orthorhombic ordered Ba₁.₅Sr₀.₅PdAg₃Ga₄ (Fmm2, orthorhombic) by r2SCAN -> mean Sr–neighbor distance (18 nearest neighbors) 3.537 Å